Calculated properties

crystal, case, theory, remark, log10(k/s⁻¹) from the adsorbed state at 250 °C
amorphous HfO2 with 6.7 OH per nm², "reaction O-[C3H9Si]* + ZrCp(NMe2)3 → O-Zr(C5H5)(NMe2)2* + [C3H9Si]NMe2 (ZrCp(NMe2)3 = (cyclopentadienyl)tris(dimethylamido)zirconium) at a full inhibitor layer of (dimethylamino)trimethylsilane (bound by SiMe3(NMe2) + H* → SiC3H9* + C2H7N; 2.5 per nm²), 1.19 nm² cell, gas at 10 Pa", transition-state theory on HSE06-D3(BJ)//r2SCAN+rVV10, "not checked against measurements; a higher saddle may lie on the way; from a constrained structure, not a true saddle; one patch of a glass that a learned potential made; with estimated vibrations", -19.5
bare W(110) slab, "reaction [C4H9S]* + Mo(C6H6)2 → [C4H9S]Mo(C6H6)* + C6H6 at a full inhibitor layer of butanethiol (bound by BuSH → C4H9S* + ½ H2; 6.1 per nm²), 1.48 nm² cell, gas at 10 Pa", transition-state theory on rev-vdW-DF2//r2SCAN+rVV10, "not checked against measurements; from a constrained structure, not a true saddle; with estimated vibrations", -77.1